rVV10 predicts that TiSHBr (R3m) (cell parameters taken from TiSHCl) has a median photon energy of the optical transitions of 3.763 eV and a hole conductivity effective mass (directional harmonic mean) of 2.343 mₑ.
PET-OMat-S (machine-learned potential) gives Zr4C (Pm-3m) an isotropic aggregate VP of 5.374 km/s, a polycrystalline transverse sound velocity of 2.778 km/s and a ΘD (elastic) of 342.9 K.
PET-OMAD-S (machine-learned potential) predicts that Sr6LiMgIn4 (C2/m) (-1.5% axial strain in the [100] direction) has an average volume per atom of 33 Å3/atom.
HSE06 hybrid DFT predicts that ordered Pd3Te0.5Se3.5 (Cm) (remark: doubtful: it includes the strain energy of another functional's geometry) has a ΔEf of -0.3 eV/atom.